Computed values

We ran GGA-PBEsol on Ti6Al2C(111) [Fm-3m, no. 225] (9.4 Å thick) and found that its workfunction is 4.35 eV.

When the (11-20) surface of Ge3Si2C [P3m1] (5.6 Å film) is calculated with HSE, the theoretical bandgap is 0.00 eV.

We ran r²SCAN on Ga6PAs5 [Cm, no. 8] and found that its unit cell dimension a is 6.894 angstrom, its cell length b is 11.94 angstrom, its length of lattice vector c is 6.893 angstrom, its density ρ is 5.115 g/cm^3, its mean nearest-neighbour (NN) spacing is 2.414 angstrom and its ∠(a, c) of the conventional cell is 109.5 deg.

We ran LDA on LaAlGe2 [P-3m1, no. 164] and found that its theoretical bandgap is 0.00 eV.

When PbSnSSe [P2_1/m, no. 11] is calculated with HSE, the theoretical minimum direct band gap is 0.949 eV.

We ran r²SCAN on the (10-10) surface of Y3PtZn3Si2 [P-62m] (17.6 Å film) and found that its density of states within about 0.2 eV of the Fermi energy is 0.380 states/eV per atom.

We ran HSE on Au3In2Bi2(001) [C2/m, no. 12] (5.7 Å thick) (remark: doubtful: it includes the strain energy of another functional's geometry) and found that its γ_surf is 0.22 J/m2.

We ran GGA-PBEsol on Pd2B(001) [Pnnm, no. 58] (6.2 Å thick) and found that its workfunction is 5.02 eV.